DFT results

the gas-phase dissociative electron attachment e⁻ + GaH2(NiPr2) → GaH2⁻ + NiPr2 / r²SCAN-D4//ωB97X-D3(BJ) (remark: not checked against measurements) / Eth (thermochemical, 0 K) 2.04 eV